r²SCAN+rVV10 gives a free-standing HfO2 slab (parent phase: non-polar orthorhombic Pbcn, orientation: (100), cation layers: 5) (Miller indices referred to a 4.9 × 5.7 × 5.2 Å cell, clean surface) (remark: not checked against measurements) an ECoN in cation layer 1 from the surface (mean of both sides) of 4.7, an ECoN in cation layer 2 from the surface (mean of both sides) of 5.9 and an ECoN in cation layer 3 from the surface (mean of both sides) of 5.9. r²SCAN+rVV10 predicts that a free-standing (111) slab of monoclinic (P21/c) ZrO2 with 8 cation layers (2 F in place of one O, substitution density 4 per 49 Å² on each surface) (remark: not checked against measurements) has an ECoN in cation layer 1 from the surface (mean of both sides) of 6.2, an ECoN in cation layer 2 from the surface (mean of both sides) of 6.7, an ECoN in cation layer 3 from the surface (mean of both sides) of 6.7 and an ECoN in cation layer 4 from the surface (mean of both sides) of 6.7. r²SCAN+rVV10 predicts that a free-standing (-101) slab of monoclinic (P21/c) Hf0.5Zr0.5O2 with 8 cation layers (Hf/Zr in alternate layers, double-sided adsorption, 2 H2O per side, cell area 35 Å²) (remark: not checked against measurements) has an ECoN in cation layer 1 from the surface (mean of both sides) of 6.2, an ECoN in cation layer 2 from the surface (mean of both sides) of 6.8, an ECoN in cation layer 3 from the surface (mean of both sides) of 6.7 and an ECoN in cation layer 4 from the surface (mean of both sides) of 6.8.